Computed values

[r2SCAN] Fe16Mn4YZr3 (#215): maximum local magnetic moment = 3.76 μB, magnetic polarization J = 1.71 T, Fermi-level spin polarization magnitude = 75 %, E(lowest non-FM order) − E(FM) = 115 meV per magnetic atom